| crystal | symmetry | case | functional | remark | result |
|---|---|---|---|---|---|
| hexagonal Ge1 Os1 Zr1 | #189 | r2SCAN-relaxed structure | r2SCAN + SOC + Boltzmann transport with a constant mean free path | not checked against measurements | three-axis average of the transverse orbital MR at a field-mean free path product of 100 T nm 1.9 %; three-axis average of the transverse orbital MR at a field-mean free path product of 1000 T nm 52 %; longitudinal orbital MR ratio [ρ(B) − ρ(0)]/ρ(0) at Bℓ = 100 T nm, three-axis mean 0.76 %; longitudinal orbital MR ratio [ρ(B) − ρ(0)]/ρ(0) at Bℓ = 1000 T nm, three-axis mean 14 % |
| diamond cubic silicon | #227 | complex formed by a fluorine interstitial and zinc at a substitutional site, charge 0, spin 1/2, about Cs symmetry, nucleus: Si with 4 Si at 2.35 to 2.36 Å, 6.09 Å from the atom with the most spin, mean of 2 alike | DD-PBE0 on HSE06 geometries | - | spin density integrated over the atom's Voronoi cell 0.025 electrons |
| TiCpCl3 dechlorination (TiCpCl3* + AlH$_3$* → TiCpCl2* + AlH$_3$Cl*) on the Al termination of γ-TiAl(110) | - | - | rev-vdW-DF2 | this method missed its lab check; the path may rise further; only an estimate, as no saddle converged; further bonds break past the saddle | activation barrier from reactants adsorbed at infinite separation 0.35 eV |
| amorphous Al$_2$O$_3$ surface with an OH density of 7.2 nm⁻² | - | dicarbonyl(methylcyclopentadienyl)(nitrosyl)molybdenum adsorbed on a full inhibitor layer of bis(dimethylamino)dimethylsilane (bound by SiMe2(NMe2)2 + H* → SiC4H12N* + C2H7N; 1.8 per nm²), less one molecule per cell,, surface cell area 1.11 nm², p = 10 Pa | transition-state theory on ωB97M-V//r2SCAN+rVV10 | not checked against measurements; one patch of a glass that a learned potential made; the slab has a lower form; with estimated vibrations | log10 of the equilibrium fractional coverage by the intact molecule at 250 °C, ignoring reactions -3.4 |
| Si$_{0.5}$Ge$_{0.5}$(100)-(2×1), with one F on each dimer atom | - | etch step (*Ge)2(*GeF)SiF + HF(g) → (*Ge)2SiF2 + *GeHF (HF breaking the Si-Ge dimer bond), bonded neighbors of one Si in the initial state: F (1.59 Å), Ge (2.38 Å), Ge (2.39 Å), Ge (2.46 Å), lateral cell area 1.22 nm² | r2SCAN+rVV10 | one random arrangement of the alloy | zero-point correction to the activation barrier from the adsorbed state -0.08 eV; zero-point contribution to the energy of the transition state above the separated reactants 0.00 eV; zero-point energy contribution to the adsorption energy prior to reaction 0.08 eV; ΔZPE of reaction (separated reactants → product) 0.03 eV |
| melt-quenched amorphous InGaZnO$_4$ (quench rate 270 K/ps) | - | Zn atom (bonded to 5 O; to 4 O without the defect; 2.58 Å from the defect) at interstitial H (charge -1; as a hydroxyl; nearest metals Ga at 2.6 Å, Zn at 2.6 Å, Ga at 2.7 Å, Zn at 2.7 Å and In at 3.0 Å) | r²SCAN | not checked against measurements; a learned potential made the glass; it may ionize in a larger cell; metals trap two of the electrons, and in HSE06 such forms are almost never as stable as charge +1; includes a lasting rearrangement of the glass; without the cell's charged background, about 0.2 eV higher per unit of positive charge; with the core hole its sign may differ | initial-state Zn 1s core-level binding energy shift relative to the Zn average in the defect-free film 0.12 eV; initial-state Zn 1s core-level binding energy shift relative to the same atom in the defect-free structure 0.40 eV |
| reaction of SiF$_3$–OSi(OH)$_2$F (model compound for SiO$_2$) with HF and the H$_3$O⁺ ion that cleaves the Si–O linkage in water | - | 3 additional explicit water molecules, 1 M preassociated etchant, associative pathway | LC-ωPBE-D3(BJ)/SMD//B3LYP-D4 | this method missed its lab check; the change with temperature is unreliable | log10 k (Eyring, per bond, k in s⁻¹, 80 °C, 1 M preassociated etchant) 3.8 |
| Si–O bond cleavage in SiF$_3$-OSi(OH)$_3$ (a cluster model of SiO$_2$) by F⁻ in aqueous solution | - | explicit solvation by 3 further H2O, 1 mol dm⁻³ etchant, by an associative mechanism | r2SCAN-D4/SMD//B3LYP-D4 | this method missed its lab check | largest free energy barrier at 25 °C measured from the reactants or any preceding minimum 31.6 kJ mol⁻¹; log₁₀(k$_{TST}$/s⁻¹) per bond (25 °C, [etchant] = 1 M) 7.3 |
| Rh | Fm-3m | interstitial P | PBEsol + defect scattering theory | - | Δρ$_0$/c in the dilute limit 3.67 μΩ cm per at.% |
| gaseous InH2I | - | name: dihydridoiodoindium | ωB97M-V without VV10//ωB97X-D3(BJ) | - | dipole moment μ 2.15 D |
| amorphous SiBCN with 8% H (modelled as Si28B24N54C8H10) | - | reaction B-N + H2 → B-H + H-N of one molecule with one B-N bond, at one 1.46 Å bond picked as typical, with the attacked B bonded to 2 N and 1 C, and the leaving N to 2 B and 1 Si at angles of 113° and 137° to the bond, in the product | r2SCAN+rVV10 | the glass is a bond-switching model | distance between the attacked B and the leaving N 2.51 angstrom; internuclear distance r between the target boron and the molecule's hydrogen atom that attacks it 1.20 angstrom; H(attacking)–H(transferred) distance 3.72 angstrom; N(leaving)–H(transferred) distance 1.02 angstrom |
| dissociative electron capture by gaseous IrF$_4$ to give IrF$_3$⁻ and atomic fluorine | - | - | PBE0-D3(BJ)//ωB97X-D3(BJ) | not checked against measurements; a ground state's spin is unsure | reaction threshold energy from thermochemistry at 0 K 1.03 eV |
| Ti occupying Mo sites at a symmetric tilt boundary in C11b MoSi$_2$ (boundary plane (112), tilt axis [1$\bar{1}$0]) | - | GB solute coverage = 1.22 atoms nm⁻² | r2SCAN + Landauer transport | this method missed its lab check on pure metals' clean boundaries; may not be converged; sensitive to the cell, as the crystal has few channels | segregation-induced change in GB specific resistance 18.2 fΩ m²; specific resistance 33.0 fΩ m²; R̄ 81.1 %; specific Landauer conductance (per unit area) 0.02457 ×10¹⁵ S/m² |
| O vacancy with 2 N in place of 2 O beside it near the interface of amorphous Al$_2$O$_3$ on amorphous InGaZnO$_4$ | - | at a depth of 5.1 Å in amorphous Al$_2$O$_3$ from interface 1 | TASK | one site in one model; includes a wider rearrangement of the stack; the same calculation in HSE06 missed its lab check | Fermi level above the amorphous InGaZnO$_4$ VBM at which charge states +3 and +2 have equal formation energy 1.01 eV |
| L21 Ni$_2$ZrAl | - | - | HSE06 | not checked against measurements; the lattice has imaginary phonons at 295 K in one or more functionals; this method has a lower state, which isn't used | areal ballistic conductance for transport normal to the (001) plane 0.675 ×10¹⁵ S/m²; areal ballistic conductance for transport normal to the (110) plane 0.749 ×10¹⁵ S/m²; areal ballistic conductance for transport normal to the (111) plane 0.805 ×10¹⁵ S/m²; orientation-averaged ballistic conductance per unit area 0.752 ×10¹⁵ S/m² |
| an isolated pair of neutral Kr and Pt atoms | - | lowest electronic state found, the interaction energy over the bare nuclei's repulsion | scalar-relativistic r2SCAN | not checked against measurements | screening function at an interatomic distance of 0.35 Å 0.0828; screening function at an interatomic distance of 0.4 Å 0.0652; screening function at an interatomic distance of 0.45 Å 0.0517; screening function at an interatomic distance of 0.5 Å 0.0408; screening function at an interatomic distance of 0.6 Å 0.0260; screening function at an interatomic distance of 0.7 Å 0.0174 |